{"compound": "α-cristobalite SiO₂(101) surface with 4.9 single silanol groups per nm²", "system": "band of the O-H stretch of hydrogen-bonded OH bonded to Si (the higher in wavenumber of 2 such; one mode per cell) at the reacting site after the step O-SiH3* + H2O → O-SiH2(OH)* + H2 (earlier: SiH3(NiPr2) binds at O-H and loses NiPr2 as HNiPr2), slab model with a cell area of 1.6 nm²", "method": "r2SCAN+rVV10", "remark": "such values missed their lab check in r2SCAN+rVV10; the product may have lower forms", "harm. freq. [cm⁻¹]": 3600, "harmonic frequency of the deuterated isotopologue (D replacing H) [cm⁻¹]": 2621}
{"compound": "Si(100)-(2×1) with 0.5 ML NH₂ and 0.5 ML H (one of each on every dimer, NH₂ all on one side of the row)", "system": "band of the N-H stretch of weakly hydrogen-bonded NH bonded to Mo and Si (one mode per cell) at the reacting site after the step N-H* + MoO2Cl2 → N-MoO2Cl* + HCl, slab model with a cell area of 1.2 nm²", "method": "r2SCAN+rVV10", "remark": "the product may have lower forms", "harm. freq. [cm⁻¹]": 3205, "harmonic frequency of the deuterated isotopologue (D replacing H) [cm⁻¹]": 2344}
{"compound": "Ge(100)-(2×1), with one H on each dimer atom", "system": "band of the rock of CH3 bonded to Si (mixed with the antisymmetric Si-C stretch of CH3 bonded to Si; the 3rd highest in wavenumber of 3 such; 3 modes per cell) at the reacting site after the step Ge-H* + SiMe3(NMe2) → Ge-SiMe3* + HNMe2, 1.3 nm² cell", "method": "r2SCAN+rVV10", "remark": "the product may have lower forms", "mean harmonic wavenumber weighted by IR intensity [cm⁻¹]": 695, "harmonic frequency of the deuterated isotopologue (D replacing H) [cm⁻¹]": 545}
{"compound": "baddeleyite-type HfO₂", "system": "Ba–N complex (BaHf–NO), charge +2, at a 3-fold site of O, C1 symmetry, local vibrational mode: the 2nd highest of 2, an asymmetric O-N-O stretch", "method": "HSE06 at r2SCAN's lattice", "remark": "its lab check passed, but had no case like this", "harm. freq. [cm⁻¹]": 1001}